DFT results

Formula, Case, Functional, Minimum C–Sn interatomic distance in charge state -2 [Å]
alpha-SnO, C interstitial (C_{i}), r2SCAN+rVV10, 2.04